{"compound": "monoclinic Ca₄MnO₅", "space_group": "C2/m", "system": "double counting: following, bands: pbesol, kelvin: 600", "method": "PBEsol+DMFT at 600 K, paramagnetic", "gap of the paramagnet by DMFT [eV]": 4.69, "paramagnet's largest lasting local moment along one axis by DMFT [μB]": 4.87, "largest instantaneous local moment along one axis by DMFT [μB]": 4.88}
{"compound": "orthorhombic HfV₂O₆", "space_group": "Pbcn", "system": "double counting: following, bands: pbesol, kelvin: 600", "method": "PBEsol+DMFT at 600 K, paramagnetic", "gap of the paramagnet by DMFT [eV]": 0.0, "paramagnet's largest lasting local moment along one axis by DMFT [μB]": 0.96, "largest instantaneous local moment along one axis by DMFT [μB]": 1.54}
{"compound": "MgV8O20", "space_group": "Pm", "method": "PBEsol+DMFT at 600 K, paramagnetic", "remark": "probably too wide", "gap of the paramagnet by DMFT [eV]": 0.4}